First-principles data

binary-encounter-Bethe (BEB) theory on Hartree-Fock orbitals with an ωB97M-V threshold run on gaseous CrBr3, name: chromium tribromide (remark: not checked against measurements; its ionization threshold is unsure; Hartree-Fock's electronic state may differ from DFT's) finished: total electron-impact ionization cross section at 12 eV = 0.246 Å², total electron-impact ionization cross section at 15 eV = 2.43 Å², total electron-impact ionization cross section at 20 eV = 6.15 Å², total electron-impact ionization cross section at 30 eV = 10.5 Å², total electron-impact ionization cross section at 50 eV = 13.7 Å², total electron-impact ionization cross section at 70 eV = 14.0 Å²